Simulation summary

Crystal  System  Theory  Remark  Result
NH3-assisted hydrolysis of the Si–O bond in Si(CH3)2(OH)-OSi(OH)3 (a low-k organosilicate cluster model) in aqueous solution  1 M etchant, 3 more waters treated explicitly, associative channel  ωB97M-V/C-PCM//B3LYP-D4  this method missed its lab check  Gibbs free energy of the reactant complex relative to the separated reactants at 25 °C 10.6 kJ/mol; free energy of the adduct intermediate relative to the isolated reactants at 25 °C 70.7 kJ/mol; free energy of the second transition state (Si–O bond breaking) relative to the isolated reactants at 25 °C 92.7 kJ/mol; ΔG of the product complex vs. separated reactants (25 °C) 34.4 kJ/mol
the aqueous cleavage of the Si-N bond of Si(NH2)2(OH)-NH2 (a cluster model of silicon nitride) by two HF  3 further explicit waters, etchant at 1 mol/L, its parts already together, associative path  r²SCAN-D4/SMD//B3LYP-D4  this method missed its lab check  Gibbs free energy of the reactant complex relative to the separated reactants at 25 °C -21.1 kJ/mol; ΔG of TS1 for Si-F bond formation at 25 °C with respect to the separate reactants -5.3 kJ/mol; relative Gibbs energy of intermediate 1 (adduct, 25 °C, separated reactants = 0) -60.4 kJ/mol; ΔG‡(TS2, H transfer) measured from the separated reactants at 25 °C -54.8 kJ/mol; Gibbs free energy of the second intermediate (adduct) relative to the separated reactants at 25 °C -103.1 kJ/mol; free energy of the third transition state (Si-N bond breaking) with respect to the isolated reactants at 25 °C -56.9 kJ/mol
oxidation of the Si-Si bond in the SiF3-Si(SiH3)2GeH3 cluster (a model for SiGe) by CH3C(O)OOH in aqueous medium  with 3 extra water molecules treated explicitly, 1 mol L⁻¹ etchant, oxidation via a multistep mechanism  PBE0-D3(BJ)/SMD//B3LYP-D4  this method missed its lab check  Gibbs free energy of the reactant complex relative to the separated reactants at 25 °C 31.5 kJ/mol; Gibbs free energy of the first transition state (Si-O bond formation and H transfer) relative to the separated reactants at 25 °C 34.8 kJ/mol; free energy of the adduct intermediate relative to the isolated reactants at 25 °C 24.8 kJ/mol; free energy of the second transition state (Si–O bond forming, Si–Si and O–O bonds breaking, hydrogen transfer) with respect to the isolated reactants at 25 °C 35.2 kJ/mol; ΔG of the product complex vs. separated reactants (25 °C) -463.1 kJ/mol
B–O bond cleavage in B(OH)2-OSi(OH)3 (a borosilicate glass cluster model) by H3PO4 in aqueous solution  no extra explicit waters, [etchant] = 1 mol/L, by an associative mechanism  ωB97M-V/C-PCM//B3LYP-D4  this method missed its lab check  Gibbs free energy of the reactant complex relative to the separated reactants at 25 °C 1.8 kJ/mol; Gibbs free energy of the first transition state (B-O bond formation and H transfer) relative to the separated reactants at 25 °C 49.7 kJ/mol; free energy of the adduct intermediate relative to the isolated reactants at 25 °C 47.4 kJ/mol; free energy of the second transition state (B–O bond breaking) relative to the isolated reactants at 25 °C 50.2 kJ/mol; ΔG of the product complex vs. separated reactants (25 °C) 18.4 kJ/mol
the aqueous cleavage of the Si-Si bond of Si(OH)3-Si(SiH3)2GeH3 (a cluster model of SiGe) by OH⁻  3 further explicit waters, etchant at 1 mol/L, associative path  PBE0-D3(BJ)/SMD//B3LYP-D4  this method missed its lab check  Gibbs free energy of the reactant complex relative to the separated reactants at 25 °C -26.2 kJ/mol; Gibbs free energy of the first transition state (Si-O bond formation and H transfer) relative to the separated reactants at 25 °C 38.6 kJ/mol; relative Gibbs energy of intermediate 1 (adduct, 25 °C, separated reactants = 0) 10.7 kJ/mol; Gibbs free energy of the second intermediate (bond cleaved, new group on the central atom) relative to the separated reactants at 25 °C -55.8 kJ/mol; relative Gibbs energy of the third transition state (hydrogen transfer, 25 °C, separated reactants = 0) -35.2 kJ/mol; ΔG of the product complex vs. separated reactants (25 °C) -85.9 kJ/mol
H3O⁺-assisted cleavage of the Ge–N bond in GeF3-NHGe(OH)3 (a model cluster for the oxidized germanium nitride surface) by HF in water  explicit solvation by 3 extra waters, 1 molar etchant in preassociated form, associative channel  ωB97M-V/SMD//B3LYP-D4  this method missed its lab check  Gibbs free energy of the reactant complex relative to the separated reactants at 25 °C 30.5 kJ/mol; relative Gibbs energy of intermediate 1 (adduct, 25 °C, separated reactants = 0) 4.0 kJ/mol; Gibbs free energy of TS2 (3 H transfers) relative to the separated reactants at 25 °C 11.5 kJ/mol; Gibbs free energy of the second intermediate (adduct) relative to the separated reactants at 25 °C -15.8 kJ/mol; ΔG‡(TS3) relative to separated reactants (Ge–F formation + 2 H transfers, 25 °C) -9.1 kJ/mol; G(INT3, adduct) − G(separated reactants) at 25 °C -65.2 kJ/mol
aqueous B(OH)2-OSi(OH)3 + H2O reaction (B-O cleavage, borosilicate glass cluster model)  in neat water with 6 additional explicit waters, associative route  LC-ωPBE-D3(BJ)/SMD//B3LYP-D4  this method missed its lab check  Gibbs free energy of the reactant complex relative to the separated reactants at 25 °C 9.0 kJ/mol; ΔG of TS1 for B-O bond formation at 25 °C with respect to the separate reactants 38.5 kJ/mol; relative Gibbs energy of intermediate 1 (adduct, 25 °C, separated reactants = 0) 25.6 kJ/mol; Gibbs free energy of the second intermediate (adduct) relative to the separated reactants at 25 °C 27.5 kJ/mol; relative Gibbs energy of the third transition state (hydrogen transfer, 25 °C, separated reactants = 0) 37.5 kJ/mol; G(INT3, adduct) − G(separated reactants) at 25 °C 37.5 kJ/mol
Si–N scission by OH⁻(aq) at Si(NH2)2-NH in cyclo-Si(NH2)2NH(SiH2NH)3 (Si3N4 cluster model)  1 M etchant, 3 more waters treated explicitly, associative channel  LC-ωPBE-D3(BJ)/SMD//B3LYP-D4  this method missed its lab check  Gibbs free energy of the reactant complex relative to the separated reactants at 25 °C 29.4 kJ/mol; ΔG of TS1 for Si-O bond formation at 25 °C with respect to the separate reactants 67.4 kJ/mol; free energy of the adduct intermediate relative to the isolated reactants at 25 °C 30.8 kJ/mol; Gibbs free energy ΔG at 25 °C of the second transition state, in which the Si–N bond breaks and H is transferred, referenced to infinitely separated reactants 71.5 kJ/mol; ΔG of the product complex vs. separated reactants (25 °C) -16.6 kJ/mol